Computed values

Crystal; Symmetry; Case; Method; Remark; Phonon thermal conductivity degradation (T = 300 K) [%]; Additional thermal resistivity at 300 K [m K/kW]
4H-SiC; P6₃mc, #186; manganese incorporated on the carbon sublattice, 4H structure, Mn relaxed from the quasi-cubic C site to an interstitial-like position next to the vacancy, defect charge +1, 2 unpaired spins, no electron-phonon scattering, defect density 1e20 cm^-3, orientationally averaged; r2SCAN + T-matrix and Boltzmann transport; "this method missed its lab check on dopants that give free carriers; the defect's scattering is probably a little low; leaves out scattering by the defect's spin or reorientation"; 62; 3.8
GaN; -; point defect P_i, charge state 0, 1 unpaired electron, defect density 1e20 cm⁻³, isotropic average; r2SCAN + T-matrix and Boltzmann transport; "this method missed its lab check; leaves out scattering by the defect's spin or reorientation"; 59; 6.0
monoclinic HfO2; P21/c; point defect Cu_Hf, charge -2, 1 unpaired electron, Cu relaxed off-site, free carriers not scattering phonons, 1e20 cm⁻³ defects, average over directions; r2SCAN + T-matrix and Boltzmann transport; "this method missed its lab check on dopants that give free carriers; the defect's scattering is probably a little low; leaves out scattering by the defect's spin or reorientation; the host's anharmonic force constants fit less well than usual"; 21; 21
MgO; -; point defect C_i, q = +4, defect density 1×10²⁰ cm⁻³, without phonon-carrier scattering; r2SCAN + T-matrix and Boltzmann transport; "this method missed its lab check on dopants that give free carriers; the defect's scattering is probably a little low"; 39; 12
GaAs; -; point defect P_i, q = -1, defect density 1×10²⁰ cm⁻³, without phonon-carrier scattering; r2SCAN + T-matrix and Boltzmann transport; "this method missed its lab check on dopants that give free carriers; the defect's scattering is probably a little low"; 56; 30
bromellite (BeO); -; point defect C_Be, orientationally averaged, 1×10²⁰ cm⁻³ defects in the -2 charge state, C displaced on relaxation into an interstitial–vacancy-like pair, without phonon–carrier scattering; PBEsol (partly with r2SCAN force constants) + T-matrix and Boltzmann transport; "the same calculation in r2SCAN missed its lab check on dopants that give free carriers; the defect's scattering is probably a little low"; 66; 5.2
GaP; -; point defect C_i, defect charge +1, spin moment 1 μ_B, 1×10²⁰ defects per cm³, phonon-electron scattering not included; HSE06 (partly with r2SCAN force constants) + T-matrix and Boltzmann transport; "the same calculation in r2SCAN missed its lab check on dopants that give free carriers; the defect's scattering is probably a little low; leaves out scattering by the defect's spin or reorientation; from a small supercell, whose images affect the defect strongly"; 66; 17
zinc-blende ZnSe; F-43m; As on Zn's site, charge +1, no free-carrier scattering, 1e20 defects/cm³; HSE06 (partly with r2SCAN force constants) + T-matrix and Boltzmann transport; "the same calculation in r2SCAN missed its lab check on dopants that give free carriers; the defect's scattering is probably a little low; from a small supercell, whose images affect the defect strongly"; 43; 43
BN; F-43m; interstitial Cr, neutral, 1e20 defects/cm³; r2SCAN + T-matrix and Boltzmann transport; "this method missed its lab check; may not be converged in the phonon mesh; rough, as an atom is too loosely held to be harmonic"; 81; 5.2
diamond cubic Si; Fd-3m; Mn on Si's site, charge +1, 2 unpaired electrons, no free-carrier scattering, 1e20 defects/cm³; r2SCAN + T-matrix and Boltzmann transport; "this method missed its lab check on dopants that give free carriers; leaves out scattering by the defect's spin or reorientation"; 54; 7.1
ZnInGaO4; R3m; point defect Sr_In, orientationally averaged, ordered configuration, 1×10²⁰ cm⁻³ defects in the -1 charge state, without scattering by free carriers; PBEsol (partly with r2SCAN force constants) + T-matrix and Boltzmann transport; "the same calculation in r2SCAN missed its lab check on dopants that give free carriers; the defect's scattering is probably a little low; the real, disordered material conducts heat much less well; probably a little high, from the phonon mesh"; 6.4; 3.0